DFT results

Compound, Space group, Case, Functional, Remark, Result, measured
Sb3O4F, "P21/c, No. 14", -, r²SCAN, -, Sb-projected ⟨ω_ph⟩ 159 cm-1; O-projected ⟨ω_ph⟩ 419 cm-1; F-projected ⟨ω_ph⟩ 230 cm-1, -
BaZnBi2, "I4/mmm, No. 139", free holes, HSE06+SOC, -, Seebeck coefficient α for a doping density of 1e+18/cm³ at 600 K 17 μV/K; Seebeck coefficient α for a doping density of 1e+19/cm³ at 600 K 18 μV/K; Seebeck coefficient α for a doping density of 1e+20/cm³ at 600 K 30 μV/K; Seebeck coefficient α for a doping density of 1e+21/cm³ at 600 K 37 μV/K, -
CrVO5, Pnma, -, r2SCAN+U, without LO-TO splitting, highest Γ-point phonon frequency 1023 cm-1, -
FeTh2Se5, "C2/c, No. 15", at a temperature of 600 K, r²SCAN, -, ω at 50% κ_ph accumulation (100 nm grains) 36 cm-1; ω at 90% κ_ph accumulation (100 nm grains) 98 cm-1, -
luzonite Cu3AsS4, -, -, r²SCAN, -, "direction-averaged coefficient of linear thermal expansion (CLTE) at room temperature 12.6 ppm/K; average linear CTE (300–1000 K) 14.0 ppm/K; α_L (full QHA, 300 K) 13.5 ppm/K; electronic part of the thermal expansion 0.3 ppm/K; mode-averaged Grüneisen parameter ⟨γ⟩ at room temperature 1.42; (∂P/∂T)_V at room temperature 3.0 MPa/K", Cu3AsS4 (phase not stated): linear thermal expansion coefficient 3.2 10⁻⁶/K (300 K)
TaIrSe4, "Cm, No. 8", -, r2SCAN+rVV10 and r2SCAN, -, strongest IR peak position 126 cm-1; maximum IR mode intensity 275 km/mol; total infrared intensity 727 km/mol; largest ω_LO among the polar modes 290 cm-1, -
PrCo2B2, "I4/mmm, No. 139", -, r²SCAN, -, dimensionless electron–phonon coupling (EPC) strength λ 0.31; partial λ of the lowest three phonon branches relative to λ_tot 41 %; critical temperature for superconductivity with the 4f electrons treated as nonmagnetic 0.00 K; superconducting transition temperature from an anisotropic calculation without 4f moments 0.00 K; electronic heat capacity coefficient renormalised by electron-phonon coupling 5.8 mJ/(K² mol of formula units); total DOS at the Fermi level (both spins) 0.38 per eV per atom, -
Sc(HCO2)3, "R-3c, No. 167", -, r2SCAN+rVV10 and r2SCAN, -, strongest IR peak position 1554 cm-1; maximum IR mode intensity 4949 km/mol; total infrared intensity 9536 km/mol; largest ω_LO among the polar modes 3062 cm-1, -
ZnAs2O4, "P21/c, No. 14", at a temperature of 300 K, r2SCAN+rVV10, -, ω at 50% κ_ph accumulation (100 nm grains) 53 cm-1; ω at 90% κ_ph accumulation (100 nm grains) 195 cm-1, -
YF3, "Pm-3m, No. 221", -, r²SCAN, -, "phonon cutoff frequency 590 cm-1; ω_LO,max at Γ 568 cm-1; phonon band centre 228 cm-1; equivalent Debye temperature for the first phonon frequency moment 438 K; largest gap in the vibrational density of states (VDOS) 114 cm-1; vibrational zero-point energy 42.4 meV atom⁻¹", -
VIrGe, F-43m, -, HSE06, -, high-frequency dielectric constant ε_∞ 20.9; optical refractive index 4.57; birefringence Δn 0.000; below-gap reflectance 0.411; optical polarizability 10.1 Å³ per formula unit, -
V4SiSe4S4, "F-43m, No. 216", -, r²SCAN, -, heat of formation -1.0 eV atom⁻¹, -
ScNiSi3, "Cmmm, No. 65", -, r²SCAN, -, relative increase in electrical resistivity with temperature at room temperature 0.38 % per K; resistivity ρ at T = 77 K 2.7 uOhm cm; lowest 8 nm nanowire resistivity among the three axes at room temperature 30 uOhm cm; current-weighted MFP at room temperature 8.8 nm; Drude lifetime τ_D at room temperature 11 fs; electronic heat conductivity λ_e at room temperature by the Wiedemann–Franz–Lorenz law 31 W/m-K, -
Sr2IrNbO6, "C2/m, No. 12", -, r²SCAN, -, heat of formation -2.6 eV atom⁻¹, -
TaS3, C2/m, -, r2SCAN+rVV10, -, vibrational free energy F_vib at T = 50 K 47 meV atom⁻¹; vibrational free energy F_vib at T = 100 K 44 meV atom⁻¹; vibrational free energy F_vib at T = 200 K 32 meV atom⁻¹; vibrational free energy F_vib at T = 298 K 11 meV atom⁻¹; vibrational free energy F_vib at T = 600 K -95 meV atom⁻¹; vibrational free energy F_vib at T = 1000 K -294 meV atom⁻¹, -
Fe3Si2O8, P21/c, -, r2SCAN+U, without LO-TO splitting, highest Γ-point phonon frequency 1028 cm-1, -
YMnAlS4, "Imma, No. 74", at a temperature of 600 K, r²SCAN, -, 50% thermal conductivity accumulation frequency 44 cm-1; 90% thermal conductivity accumulation frequency 141 cm-1, -
InPSe3S, P1, at 600 K, r2SCAN+rVV10, -, cubic anharmonic force as a percentage of the harmonic force at classical thermal displacements 25; percent of heat-carrying phonon scattering due to four-phonon processes 22; percentage contribution of tunneling to thermal conductivity 6, -
stannite Cu2CoSiS4, -, -, r²SCAN, -, "phonon cutoff frequency 504 cm-1; ω_LO,max at Γ 504 cm-1; phonon band centre 243 cm-1; equivalent Debye temperature for the first phonon frequency moment 466 K; largest gap in the vibrational density of states (VDOS) 97 cm-1; vibrational zero-point energy 45.2 meV atom⁻¹", -
Li3BS3, "Pnma, No. 62", at a temperature of 300 K, r²SCAN, -, 50% thermal conductivity accumulation frequency 49 cm-1; 90% thermal conductivity accumulation frequency 118 cm-1, -
V5Se4, "C2/m, No. 12", at a temperature of 300 K, r²SCAN, -, 50% thermal conductivity accumulation frequency 63 cm-1; 90% thermal conductivity accumulation frequency 138 cm-1, -
C5H11KO8S, "P21, No. 4", -, r2SCAN and r2SCAN+rVV10, signs depend on the cell's orientation, electro-optical coefficient r43 -0.04 pm/V; electro-optical coefficient r52 -0.01 pm/V, -
K2BaCr2O8, "R-3m, No. 166", -, r²SCAN, -, K RMS displacement per axis at 0 K 0.061 Å; Ba RMS displacement per axis at 0 K 0.050 Å; Cr RMS displacement per axis at 0 K 0.043 Å; O RMS displacement per axis at 0 K 0.072 Å, -
orthorhombic FeB4, -, -, r²SCAN, -, Fe RMS displacement per axis at 298 K 0.050 Å; B RMS displacement per axis at 298 K 0.062 Å, -